{"formula": "AlCaGa3", "sg": "#107", "case": "Ge-on-Al substitution, 1 in 9", "xc": "GGA-PBEsol", "density of states within about 0.4 eV of the Fermi level [states/eV per atom]": 0.261}